Simulation summary

Formula, Symmetry, Functional, Polycrystalline shear modulus in the Voigt-Reuss-Hill approximation [GPa], Isotropic Young's modulus in the Voigt–Reuss–Hill (VRH) scheme [GPa], Highest zone-center phonon frequency of the computed cell [cm-1], ΔE_mix vs. Amm2 CrCo5 and Amm2 WCo5 [meV/atom], Poisson's ratio ν_H in the Hill approximation, Longitudinal wave velocity of the polycrystalline aggregate [km/s]
CrWCo10, "Cm, No. 8", SevenNet-0 (machine-learned potential), 58.82, 158.4, 278.8, 7.397, 0.346, 4.949